{"compound": "AlGaS3", "space_group": "Pmm2", "method": "PET-OMAD-S (machine-learned potential)", "formation enthalpy [eV per atom]": -0.87}
{"compound": "yttrium iridium boride Y2Ir6B", "space_group": "Fm-3m", "system": "+1% (001) biaxial strain", "method": "PET-MAD-S 1.6 (machine-learned potential)", "volume per atom [Å³/atom]": 15.7}
{"compound": "C22H24Te4", "space_group": "P-1", "method": "r2SCAN+D3(BJ)", "remark": "without LO-TO splitting", "top zone-centre optical mode [1/cm]": 3198}
{"compound": "barium titanium thallium oxide BaTi2TlO6", "space_group": "Cm", "method": "MS-PBEl", "remark": "doubtful: it includes the strain energy of another functional's geometry", "formation enthalpy [eV per atom]": -2.41}